First-principles data

Formula; System; Functional; Remark; Result
an O vacancy with added H near the interface of amorphous Al2O3 on bixbyite In2O3(001); 5.2 Å into the amorphous Al2O3 from interface 1; HSE; "one site in one model; the defect moves or rebonds away from this site; a lower structure may be missing; the passivant doesn't stay bonded at the defect; includes a wider rearrangement of the stack; not checked against measurements"; ΔE_pass (vs. molecular H2, EF at bixbyite In2O3 midgap, negative if exothermic) -2.15 eV
Ti on Al's site with added H near the interface of amorphous Al2O3 on amorphous InGaZnO4; 1.3 Å into the amorphous Al2O3 from interface 1; r²SCAN; "one site in one model; the passivant doesn't stay bonded at the defect; its depth differs with its charge; not checked against measurements"; ΔE of the passivation reaction with H2 molecules as reference, EF = midgap of a-InGaZnO4 (ΔE < 0 exothermic) -1.33 eV
O vacancy with added 2 H near the interface of SiO2 on Si(001) (model 2); in the amorphous SiO2, 1.4 Å away from interface 1; HISS; "one site in one model; not checked against measurements"; energy change on passivation, with atoms exchanged with H2 molecules and the Fermi level at the centre of the silicon band gap (negative if energy is released) -0.68 eV
oxygen vacancy with incorporated hydrogen near the interface between amorphous ZrO2 and the amorphous Al2O3 beneath it; in the amorphous Al2O3, 0.9 Å away from interface 1; HISS; "one site in one model; includes a wider rearrangement of the stack; a lower structure may be missing; the passivant doesn't stay bonded at the defect; a nearby site is lower; a lower state of another sort isn't counted; its depth differs with its charge; not checked against measurements"; ΔE of the passivation reaction with H2 molecules as reference, EF = midgap of a-ZrO2 (ΔE < 0 exothermic) -0.32 eV
C on Si's site with added H near the interface of nitrided SiO2 on 4H-SiC(11-20); 6.8 Å from interface 1, 4H-SiC side; HISS; "one site in one model; the passivant doesn't stay bonded at the defect; not checked against measurements"; reaction energy ΔE for passivation with H2 molecules as the atom reservoir (ΔE < 0 if exothermic, EF at midgap in 4H-SiC) 0.69 eV
carbon on the oxygen site with added hydrogen near the interface of a-HfO2 on a-In3GaZn2O8; in the amorphous In3GaZn2O8, 2.5 Å away from interface 1; r²SCAN; "one site in one model; includes a wider rearrangement of the stack; its depth differs with its charge; the passivant doesn't stay bonded at the defect; not checked against measurements"; ΔE of the passivation reaction with H2 molecules as reference, EF = midgap of a-In3GaZn2O8 (ΔE < 0 exothermic) -0.53 eV
Cu on Ga's site with added H near the interface of amorphous SiO2 on amorphous InGaZnO4; 2.8 Å into the amorphous InGaZnO4 from interface 1; HSE; "one site in one model; includes a wider rearrangement of the stack; not checked against measurements"; ΔE of the passivation reaction with H2 molecules as reference, EF = midgap of a-InGaZnO4 (ΔE < 0 exothermic) -2.13 eV
oxygen vacancy with incorporated hydrogen near the interface between amorphous HfO2 and the amorphous In2O3 beneath it; in the amorphous HfO2, 5.4 Å away from interface 1; HSE; "one site in one model; the defect moves or rebonds away from this site; a lower structure may be missing; the passivant doesn't stay bonded at the defect; includes a wider rearrangement of the stack; not checked against measurements"; ΔE of the passivation reaction with H2 molecules as reference, EF = midgap of a-In2O3 (ΔE < 0 exothermic) -2.00 eV
V_O–2H complex near the interface of a-HfO2 on a-SiO2; in the amorphous SiO2, 5.5 Å away from interface 1; r²SCAN; "one site in one model; not checked against measurements"; ΔE of the passivation reaction with H2 molecules as reference, EF = midgap of a-HfO2 (ΔE < 0 exothermic) 0.20 eV